First-principles data

formula; case; method; remark; E_seg relative to a substitutional site in bulk NiAl (negative if bound) [eV]
Ni-site W at the [1-10] symmetric tilt Σ3 (111) grain boundary in CsCl-type NiAl; Ni substitutional site, 1.2 Å off the boundary plane, 1 solute/0.57 nm²; r2SCAN; not checked against measurements; 0.40